Computed values

Calculations on Cl3F3LuY (Fmm2) with r²SCAN (remark: doubtful: the cell and its end members may not have kept one structure) yield an energy of mixing from YLuF6 and YLuCl6 in the Fm-3m structure of 0.808 meV/atom.